DFT results

AuTlBr$_{4}$ (space group No. 12) by SCAN (remark: doubtful) -> hole effective mass (harmonic mean over directions) 1.258 m_0
KLaS$_{2}$ (space group No. 194) by r2SCAN -> lowest q = 0 optical phonon frequency ν$_{opt}$ (minus sign if imaginary) 37.05 cm-1, mean clamped-ion dielectric constant 4.342, long-wavelength refractive index n$_{∞}$ averaged over polarisation directions 2.084, birefringence Δn (n$_{e}$ − n$_{o}$) -0.256
SnGe$_{2}$C (space group No. 160) by HSE03 -> average DOS within approximately ±0.4 eV of the Fermi level 0.041 states/eV per atom
TiIrCdAl (space group F-43m) by HSE06 -> calculated direct band gap 1.444 eV
Y$_{4}$AsSbBi$_{2}$ (space group No. 10), constrained to the Sc$_{4}$AsSbBi$_{2}$ lattice by PBEsol -> lowest q = 0 optical phonon frequency ν$_{opt}$ (minus sign if imaginary) 62.42 cm-1
Si$_{2}$CGe (space group No. 31), ε = +2.4% along [010], all other strain components zero by r2SCAN -> ⟨d$_{NN}$⟩ 2.044 Å, shortest Si nearest-neighbour distance 1.938 Å, longest Si–X distance (X = first-shell neighbor) 2.017 Å
TaMo6 (space group R-3m), +1% biaxial strain in the (0001) plane by PBEsol -> volume 15.8 Å³/atom
ε-Bi$_{2}$O$_{3}$ by PBEsol -> formation energy per atom -1.23 eV per atom; vs lab value: Bi2O3 (monoclinic, P21/c): formation enthalpy = -1.19 eV/atom (298 K)
Ca$_{4}$NBiTe (space group No. 63) by r2SCAN+rVV10 -> calculated direct band gap 1.303 eV
PtAgGa$_{6}$ (space group No. 187) by HSE06 -> average DOS within approximately ±0.2 eV of the Fermi level 0.314 states/eV per atom
Ag$_{3}$PSe$_{4}$ (space group No. 215) by WC -> volume 24.4 Å³/atom
ZrIrP (space group No. 189) by LDA -> calculated E$_{gap}$ 0.00 eV
HfTaF$_{6}$ (space group No. 225) by r2SCAN (remark: doubtful: a missing or small moment may come from starting with too little spin, or none) -> volume 17.6 Å³/atom
half-Heusler NbIrSn by HSE06 -> calculated direct band gap 1.847 eV
WSi3C4 (space group Amm2) by PBEsol -> average DOS within approximately ±0.2 eV of the Fermi level 0.426 states/eV per atom, polycrystalline shear modulus in the Voigt-Reuss-Hill approximation 106.4 GPa, Hill Young's modulus E$_{H}$ 274.2 GPa, VRH Poisson's ratio 0.289, polycrystalline longitudinal sound velocity 7.778 km/s, transverse elastic wave velocity in the polycrystal 4.239 km/s
Au$_{6}$As$_{2}$O$_{6}$SeS (space group No. 146) by MACE-MPA-0 (machine-learned potential) -> volume 21.1 Å³/atom
CaAl$_{2}$C$_{2}$ (space group No. 164) by optPBE-vdW -> lowest q = 0 optical phonon frequency ν$_{opt}$ (minus sign if imaginary) 194.6 cm-1
CaCu5-type SrPt$_{5}$ by SCAN -> formation energy per atom -0.67 eV per atom
CsZnBiF$_{6}$ (space group No. 149), biaxially strained by -1% in the (10-10) plane by HSE06 -> calculated E$_{gap}$ 5.89 eV
Cs3AgF4 (space group Immm) by LDA -> electron band mass 0.81 m_0
MgCd$_{3}$S$_{4}$ (space group No. 156), uniaxial strain ∥ [0001]: -1.5% by HSEsol -> calculated direct band gap 2.515 eV, ΔE vs. the undeformed cell 1.111 meV atom⁻¹, σ (uniaxial, tension positive) -0.970 GPa
LaPtSb (space group P3m1) by PBEsol -> bulk resistivity at room temperature 45.5 μΩ cm
AgIn2AsS2 (space group I-4m2) by rMGGAC -> calculated E$_{gap}$ 0.86 eV
Ta$_{2}$GaC MAX phase, biaxially strained by -2.4% in the (0001) plane by r2SCAN -> average DOS within approximately ±0.2 eV of the Fermi level 0.329 states/eV per atom, ΔE vs. the undeformed cell 17.15 meV atom⁻¹, average in-plane normal stress (+ tensile, − compressive) -8.571 GPa